First-principles data

Task: estimate the r²SCAN result for interstitial C near the Si4O5N2/Si(001) interface (0.7 Å into the Si from interface 2, bonded to 1 H + 3 Si at charge +2, bonded to 3 Si at charge -2) (remark: one site in one model; the defect moves or rebonds away from this site; the same calculation in HSE06 missed its lab check).
Answer: thermodynamic charge-state transition energy (+1/0) from the top of the silicon valence band 0.00 eV

Q: What does TASK give for an O vacancy near the interface of HfO2 on Si(001) (6.5 Å into the amorphous HfO2 from interface 1, the upper (001) face of Si against HfO2) (remark: one site in one model; a lower structure may be missing; the same calculation in HSE06 missed its lab check)?
A: The thermodynamic charge-state transition energy (+2/+1) from the top of the silicon valence band is 0.68 eV.

Q: What does HISS give for near-interface V_O in a Hf0.5Zr0.5O2/SiO2/Si(001) heterostructure (1.7 Å from interface 2 (first SiO2/Hf0.5Zr0.5O2 interface), on the a-Hf0.5Zr0.5O2 side, 3 Hf in the site's coordination shell) (remark: one site in one model; a metastable level in HSE06; not converged with the cell's size; a lower structure may be missing; the same calculation in HSE06 missed its lab check)?
A: The thermodynamic charge-state transition energy (+2/+1) from the top of the silicon valence band is 0.90 eV.

Task: estimate the TASK result for B on Si's site near the interface of SiO2 on Si(001) (model 2) (distance from interface 1 into the amorphous SiO2: 0.6 Å) (remark: one site in one model; the same calculation in HSE06 missed its lab check).
Answer: thermodynamic charge-state transition energy (+1/0) from the top of the silicon valence band 0.02 eV and thermodynamic charge-state transition energy (0/-1) from the top of the silicon valence band 0.80 eV

Task: estimate the TASK result for P on Si's site with added H near the interface of HfO2/SiO2 on Si(001) (interface 1 (SiO2 on the upper Si(001) face), 7.2 Å into the Si) (remark: one site in one model; a metastable level in HSE06; the passivant doesn't stay bonded at the defect; the same calculation in HSE06 missed its lab check).
Answer: thermodynamic charge-state transition energy (+2/+1) from the top of the silicon valence band 0.14 eV and thermodynamic charge-state transition energy (+1/0) from the top of the silicon valence band 0.05 eV

Task: estimate the r²SCAN result for interstitial H near the interfaces of ZrO2 on an interfacial SiO2 layer on Si(001) (d = 2.4 Å into a-ZrO2 from the first SiO2/ZrO2 interface (interface 2), 1×O in the +1 state, 2×Zr in the -1 state) (remark: one site in one model; one charge is only metastable; the H stays a proton, with its electrons on the stack's own atoms; not converged with the cell's size; the same calculation in HSE06 missed its lab check).
Answer: thermodynamic charge-state transition energy (+1/0) from the top of the silicon valence band 0.96 eV

Task: estimate the HISS result for interstitial H near the Si3N4/Si(111) interface (on the a-Si3N4 side, 1.3 Å from interface 2, bonds to N: 1 at charge +1, 1 at charge -1) (remark: one site in one model; its rebonding leaves an atom further out short of a bond; the H stays a proton, with its electrons on the stack's own atoms; not converged with the cell's size; the same calculation in HSE06 missed its lab check).
Answer: thermodynamic charge-state transition energy (0/-1) from the top of the silicon valence band 1.24 eV

Q: What does HSE give for interstitial H near the Si2N2O/Si(001) interface (site in a-Si2N2O at 0.1 Å from interface no. 2, bound to 1 N in the +1 state and to 1 Si in the -1 state) (remark: one site in one model; a metastable level; its depth differs with its charge; this method missed its lab check)?
A: The thermodynamic charge-state transition energy (0/-1) from the top of the silicon valence band is 0.47 eV, the separation of the Si conduction-band bottom from the 0/-1 charge-state transition level, E_CBM − ε is 0.65 eV, the thermodynamic charge-state transition energy (0/-1) measured from the valence band top of amorphous Si2N2O is 2.25 eV and the CTL (0/-1) depth below the a-Si2N2O CBM is 2.76 eV.